Computed values

Q: What does DFT-HSE06 give for Cs$_{2}$F$_{6}$GaRb (space group Fm-3m, cubic)?
A: The theoretical E$_{g}$ is 8.50 eV.

Task: estimate the DFT-HSE06 result for KSrLaBr6 (space group P-31c).
Answer: theoretical E$_{g}$ 5.58 eV

Task: estimate the DFT-HSE06 result for Cl$_{4}$MnTl (space group Cccm, orthorhombic).
Answer: theoretical E$_{g}$ 1.43 eV

Task: estimate the DFT-HSE06 result for C$_{20}$H$_{14}$N$_{6}$PdS$_{4}$ (space group P-1, triclinic).
Answer: theoretical E$_{g}$ 1.08 eV

Task: estimate the DFT-r2SCAN result for AlB$_{3}$Sc (space group Cmcm, orthorhombic).
Answer: theoretical E$_{g}$ 0.00 eV

Q: What does r2SCAN+rVV10 give for Sn3AsTe2 (space group C2/c)?
A: The theoretical E$_{g}$ is 0.00 eV.

Task: estimate the r2SCAN+rVV10 result for C28H20CoN8O12 (space group C2).
Answer: theoretical E$_{g}$ 0.74 eV

Q: What does r2SCAN+U give for SrEu2NpO6 (space group C2/m)?
A: The theoretical E$_{g}$ is 0.00 eV.

Task: estimate the r2SCAN+U result for Cl$_{6}$Hg$_{2}$NaU (space group Fm-3m, cubic).
Answer: theoretical E$_{g}$ 0.67 eV

Q: What does DFT-r2SCAN give for NaO$_{5}$PbTa (space group C2/c, monoclinic)?
A: The theoretical E$_{g}$ is 1.62 eV.

Task: estimate the r2SCAN+rVV10 result for HgK$_{2}$Sb$_{2}$Sn (space group P3m1, trigonal).
Answer: theoretical E$_{g}$ 0.00 eV

Task: estimate the r2SCAN+U result for Co$_{2}$F$_{8}$PbZn (space group P2/m, monoclinic).
Answer: theoretical E$_{g}$ 3.78 eV

Q: What does DFT-HSE06 give for Ag$_{2}$BaSe$_{2}$SiTe$_{2}$ (space group C2, monoclinic)?
A: The theoretical E$_{g}$ is 0.77 eV.

Q: What does DFT-HSE06 give for wurtzite-stannite Cu2CdGeS4 (space group Pmn21)?
A: The theoretical E$_{g}$ is 1.68 eV.
As measured, it has a band gap of 2.05 eV (orthorhombic).

Q: What does r2SCAN+U give for Ca3Ti2Si4O14 (space group C2/c)?
A: The theoretical E$_{g}$ is 1.57 eV.

Q: What does DFT-HSE06 give for lead sulfide (space group P2$_{1}$/m, monoclinic)?
A: The theoretical E$_{g}$ is 1.23 eV.
Experimentally, PbS (Fm-3m) has a band gap of 0.41 eV (bulk).